{"compound": "HF on hydroxylated m-ZrO2(-111) (2.3 terminal OH, 2.3 bridging OH, 2.3 H2O per nm²)", "system": "coverage 0.75 per nm², intact", "method": "ωB97M-V//r²SCAN+rVV10", "remark": "not checked against measurements; at best metastable, as a reacted form is lower in r2SCAN+rVV10", "adsorption energy (negative if bound) [eV]": -0.73}
{"compound": "Co(Me-amd)2 adsorbed on Co(0001)", "system": "Me-amd: N,N'-dimethylacetamidinate", "method": "RPBE//rev-vdW-DF2", "remark": "the same calculation in rev-vdW-DF2 missed its lab check", "adsorption energy (negative if bound) [eV]": 0.11, "formation energy (against Co(s), CH4(g), NH3(g) and H2(g)) [eV]": 12.36}
{"compound": "O2* on Ni(111)", "method": "rev-vdW-DF2", "remark": "this method missed its lab check", "adsorption energy (negative if bound) [eV]": -1.67, "formation energy (against H2O(g) and H2(g)) [eV]": 3.18}
{"compound": "SiH(NMe2)3 adsorbed on Si(100)-(2×1), with one H on each dimer atom", "system": "coverage 0.85 per nm², intact", "method": "ωB97M-V//r²SCAN+rVV10", "remark": "not checked against measurements", "adsorption energy (negative if bound) [eV]": -0.71}
{"compound": "BF3 adsorbed on Ru(0001)", "method": "rev-vdW-DF2", "remark": "this method missed its lab check", "adsorption energy (negative if bound) [eV]": -0.20, "formation energy (against HF(g), BH3(g) and H2(g)) [eV]": -4.35}
{"compound": "MoO2Cl2 adsorbed on hydroxylated monoclinic HfO2(001), with 7.6 bridging OH per nm²", "system": "coverage 0.95 per nm², intact", "method": "r²SCAN+rVV10", "remark": "not checked against measurements", "adsorption energy (negative if bound) [eV]": -2.10}
{"compound": "SiMe2(NMe2)2 adsorbed on Si0.5Ge0.5(100)-(2×1), with one H on each dimer atom", "system": "coverage 0.82 per nm², intact", "method": "ωB97M-V//r²SCAN+rVV10", "remark": "not checked against measurements; one random arrangement of the alloy", "adsorption energy (negative if bound) [eV]": -0.66}
{"compound": "RuO4 on α-cristobalite SiO2(101) with 4.9 single silanols per nm²", "system": "coverage 0.61 per nm², intact", "method": "HSE06-D3//r²SCAN+rVV10", "remark": "the same calculation in r2SCAN+rVV10 missed its lab check", "adsorption energy (negative if bound) [eV]": -0.47}
{"compound": "GaMe3 adsorbed on bare α-Al2O3(0001)", "system": "coverage 0.73 per nm², intact", "method": "ωB97M-V//r²SCAN+rVV10", "remark": "not checked against measurements; at best metastable, as a reacted form is lower in r2SCAN+rVV10", "adsorption energy (negative if bound) [eV]": -1.76}
{"compound": "O3 adsorbed on amorphous Si2N2O with 1.7 NH2, 3.4 OH and 3.4 NH per nm²", "system": "coverage 0.85 per nm², intact", "method": "rev-vdW-DF2//r²SCAN+rVV10", "remark": "not checked against measurements; the gap nearly closes, so it's sensitive to the cell and method; one small patch, and a learned potential made the glass; the surface is metastable, as it has a lower form; at best metastable, as a reacted form is lower in r2SCAN+rVV10", "adsorption energy (negative if bound) [eV]": -0.49}
{"compound": "AlH3(N(CH3)3) adsorbed on Al-terminated θ-CuAl2(001) precovered with 8.2 Cl per nm²", "system": "1.46 nm² cell", "method": "optB88-vdW//rev-vdW-DF2", "remark": "the same calculation in rev-vdW-DF2 missed its lab check on clean surfaces; the surface itself rearranges", "adsorption energy (negative if bound) [eV]": -2.32}
{"compound": "EtOH adsorbed on bare wurtzite ZnO(10-10)", "system": "coverage 0.75 per nm², intact", "method": "ωB97M-V//r²SCAN+rVV10", "adsorption energy (negative if bound) [eV]": -1.53}
{"compound": "AlMe2Cl adsorbed on bare Mo(110)", "system": "coverage 0.89 per nm², intact", "method": "rev-vdW-DF2", "remark": "the same calculation in r2SCAN+rVV10 missed its lab check; counts from the monomer, though the vapour can be largely dimers; at best metastable, as a reacted form is lower in r2SCAN+rVV10", "adsorption energy (negative if bound) [eV]": -2.02}
{"compound": "Mn2(CO)10 on clean Cu(111)", "system": "coverage 0.67 per nm², intact", "method": "vdW-DF2", "remark": "the same calculation in r2SCAN+rVV10 missed its lab check; at best metastable, as a reacted form is lower in r2SCAN+rVV10", "adsorption energy (negative if bound) [eV]": -0.43}
{"compound": "MeNH2 adsorbed on bare anatase TiO2(101)", "system": "coverage 0.86 per nm², intact", "method": "RPA+rSE@PBEsol//r²SCAN+rVV10", "remark": "this method missed its lab check", "adsorption energy (negative if bound) [eV]": -1.59}
{"compound": "CH3CH(CH3)OH on PF3/Rh(111) at a precoverage of 3.0 PF3/nm²", "system": "1.01 nm² cell", "method": "rev-vdW-DF2", "remark": "this method missed its lab check on clean surfaces", "adsorption energy (negative if bound) [eV]": -0.99, "change in adsorption energy from the clean surface (positive if weaker) [eV]": -0.17}